First-principles data

We ran r²SCAN on TiTaN2 (P4/mmm) and found that its spin polarisation of the current, negative for the minority spin is 0.00 %, its lowest plasma frequency of any direction is 9.42 eV, its highest plasma frequency of any direction is 9.65 eV, its resistivity times mean free path is 5.0 10⁻¹⁶ Ω m², its resistivity times mean free path, along the best axis is 5.0 10⁻¹⁶ Ω m² and its resistivity times mean free path, along the worst axis is 5.0 10⁻¹⁶ Ω m².
When Li2CaNb4O8 (P-62m) is calculated with HSE, the formation energy is -2.6 eV per atom.
When zinc telluride (F4̄3m) is calculated with Meep, on r²SCAN with the gap of HSE06, the wire-grid extinction ratio at 248 nm is 44.9 dB and the wire-grid transmittance at 248 nm is 28 %.
When La₂OTe₄ (Amm2) is calculated with r²SCAN, the width of the hyperbolic range of photon energy is 1.97 eV, the chroma C* is 27, the lightness L* is 74, the redness a* is 12, the yellowness b* is 24 and the least plasma energy over polarisations is 0.01 eV.
We ran HSE on cesium metatitanate (Cmce) and found that its calculated least direct gap is 5.61 eV and its calculated band gap with spin-orbit coupling is 5.60 eV.
We ran Boltzmann transport at a constant relaxation time (r²SCAN's bands fitted to HSE06's, with spin-orbit coupling) on ZnGaAlSiN₄ (I4̄) (temperature: 600, bands: hse06, doping: 21) and found that its peak power factor with electrons at 600 K for 10 fs is 6.9 μW/(cm K²), its peak power factor with electrons at 600 K for 10 fs along the best axis is 7.4 μW/(cm K²), its ratio of the best axis's peak power factor with electrons at 600 K to the worst axis's at that doping is 1.2, its Seebeck coefficient with 10²¹ holes per cm³ at 600 K from the bands alone is 156 μV/K, its conductivity mass with 10²¹ holes per cm³ at 600 K is 1.81 mₑ and its complexity factor with 10²¹ holes per cm³ at 600 K is 2.4.
When Hf3O (R-3c) is calculated with r²SCAN, the density is 13.43 g/cm³, the energy above competing phases is 0 meV/atom and the states at Fermi level is 0.25 per eV per atom.
When orthorhombic CuTa2O6 (Pmmm) is calculated with r²SCAN+U, the density is 8.14 g/cm³ and the energy above competing phases is -7 meV/atom.
We ran r²SCAN+rVV10 on Heusler Ru₂TiSn and found that its net magnetic moment is 0.0 μB per atom.
We ran r²SCAN on the (110) face of Y₂ScAlN (P4/mmm) and found that its work function is 2.6 eV.
When HgVO₃ (P1̄) is calculated with HSEsol, the calculated least direct gap is 3.09 eV, the density is 6.53 g/cm³ and the energy above competing phases is -31 meV/atom.
We ran G0W0 from r²SCAN (with r²SCAN's spin-orbit coupling added) on LiYCd₂Te₄ (P3̄m1) and found that its calculated least direct gap by G0W0 with spin-orbit coupling is 2.10 eV and its calculated excess of the least direct gap over the band gap by G0W0 with spin-orbit coupling is 0.21 eV.
When LiNi₂P₂ (I4/mmm) is calculated with GGA-PBEsol, the density is 4.90 g/cm³, the energy above competing phases is -3 meV/atom and the states at Fermi level is 0.49 per eV per atom.
We ran GGA-PBEsol on NaNiGa2Al4 (P4/mmm) and found that its resistivity at 300 K is 11 μΩ cm.
We ran r²SCAN+rVV10 on Ag₂SiTe₂Se (Cmc2₁) and found that its shear modulus is 13 GPa and its Young's modulus is 36 GPa.
We ran HSE on GeSeS (Pmm2) and found that its calculated band gap is 0.9 eV.
In the lab, Al2O3 (corundum, R-3c) shows a bulk modulus of 251 GPa. We ran a learned potential, Reuss's bound at 300 K, on a structure that the potential relaxed and DFT didn't on aluminium oxide (C2/m) and found that its Reuss bulk modulus at 300 K by a learned potential is 202.5 GPa.
We ran HSE06, on the structure from r²SCAN+U, of the electrons alone, at long wavelengths on triclinic FeVO4 (P-1) and found that its birefringence is 0.069 and its refractive index is 2.121.
When PbBi6O12 (P-1) is calculated with HSE, the calculated band gap is 1.4 eV.
When Ge₁₃Si₄ (Fd3̄m) is calculated with HSE, the volume is 25 Å³ per atom.
We ran Meep, on r²SCAN on indium mononitride (P6₃mc) and found that its wire-grid extinction ratio at 193 nm is 35.9 dB and its wire-grid transmittance at 193 nm is 29 %.
We ran r²SCAN on takedaite (tricalcium borate) and found that its mean linear thermal expansion at 300 K in the full quasi-harmonic approximation by r2SCAN is 17.8 10⁻⁶/K, its share of the positive part of the expansion at 300 K that modes with a negative Grüneisen parameter cancel, by r2SCAN is 0.00 % and its mismatch between 17 × 10⁻⁶/K and the mean linear thermal expansion at 300 K by r2SCAN is 1.0 10⁻⁶/K.
We ran rev-vdW-DF2 on TlBi₂As₂ (R3̄m) and found that its density is 9.27 g/cm³ and its states at Fermi level is 0.471 per eV per atom.
Measurements on NbOCl2 (C2) find a formation enthalpy of -185 kcal/mol (298 K). When NbOCl2 (C2) is calculated with r²SCAN+rVV10, the formation energy is -2.1 eV per atom.
Experimentally, TaC (Fm-3m) has a bulk modulus of 330 GPa (298 K, isothermal). We ran r²SCAN on tantalum(IV) carbide (R3̄m) and found that its bulk modulus is 339 GPa.
We ran r²SCAN+U on dimolybdenum pentoxide (C2/c) (gap: HSE06, wavelength: 193, thickness: 500) and found that its calculated Kane energy of the transition across the least direct gap is 0.22 eV.
When ordered NiGe₀.₂₅Si₁.₇₅ (P4̄3m) is calculated with r²SCAN, the volume is 13 Å³ per atom.
When GeSiO4 (P2/c) (temperature: 300, bands: hse06, carriers: electrons, doping: 19) is calculated with strained cells' levels (r²SCAN, without spin-orbit coupling), the electrons' deformation potential is 14.9 eV.
We ran Boltzmann equation in r²SCAN+U on CdZn3Ni4Pd2Pt2O16 (C2) and found that its share of the lattice thermal conductivity that is tunnelling between modes at 300 K by the Boltzmann equation in r2SCAN+U is 1.69 % and its mean width of the phonons, as a share of their frequency, at 300 K by the Boltzmann equation in r2SCAN+U is 0.88 %.
We ran r²SCAN on RbTe₂ (I4/mmm) and found that its width of the clear window above the lowest plasmon is 0.18 eV, its width of the hyperbolic range of photon energy is 3.72 eV, its chroma C* is 0.0, its lightness L* is 86, its redness a* is 0.00 and its yellowness b* is 0.0.
When LaCu₂P₂ (I4/mmm) is calculated with isotropic Eliashberg theory in r²SCAN, the superconducting temperature by isotropic Eliashberg theory is 0.8 K.
We ran r²SCAN on ordered BaSn₁.₅Ge₁.₅ (P6̄m2) and found that its volume is 30 Å³ per atom.